First-principles data

amorphous In-Ga-Zn-O (In:Ga:Zn = 3:1:1), In atom (bonded to 6 O; 3.30 Å from the defect) at an O vacancy with one H 2.9 Å away (charge -1; as H on metal; the missing O was bonded to 2 In, 1 Ga and 1 Zn; the metals nearest to the vacant site are Ga at 1.4 Å, In at 2.0 Å, In at 2.2 Å, Zn at 2.4 Å and Ga at 3.2 Å); DFT (r2SCAN) (remark: such values missed their lab check, which had only other elements; a learned potential made the glass; the structure isn't a minimum in HSE06; it may ionize in a larger cell; metals trap two of the electrons, and in HSE06 such forms are almost never as stable as charge +1); ¹¹⁵In NQCC (C_Q) -187 MHz; asymmetry parameter of the nuclear quadrupole interaction 0.60
a-In-Ga-O (cation ratio In:Ga = 2:1), In atom (bonded to 5 O at 2.09 to 2.17 Å), non-defective cell, melt-quench realization 5; LAK on r²SCAN geometries (remark: such values missed their lab check, which had only other elements; a learned potential made the glass); ¹¹⁵In NQCC (C_Q) -147 MHz
amorphous In-Ga-Zn oxide (In:Ga:Zn = 10:1:1), In atom (bonded to 5 O; to 6 O without the defect; 2.31 Å from the defect) at an O vacancy (charge 0; the missing O was bonded to 2 In and 1 Ga; nearest metals Ga at 1.5 Å, In at 1.6 Å, In at 2.3 Å, In at 3.2 Å and In at 3.5 Å); DFT (r2SCAN) (remark: such values missed their lab check, which had only other elements; a learned potential made the glass); ¹¹⁵In NQCC (C_Q) 228 MHz; asymmetry parameter of the nuclear quadrupole interaction 0.74
a-In-Ga-O (cation ratio In:Ga = 3:1), In atom (bonded to 6 O; 3.78 Å from the defect) at interstitial H (charge +1; as a hydroxyl; nearest metals Ga at 2.5 Å, In at 2.6 Å, In at 2.9 Å, In at 3.0 Å and In at 3.1 Å); LAK on r²SCAN geometries (remark: such values missed their lab check, which had only other elements; a learned potential made the glass); ¹¹⁵In NQCC (C_Q) 276 MHz